- AgCu₃ [Imma]: r2SCAN volume 12.9 Å³/atom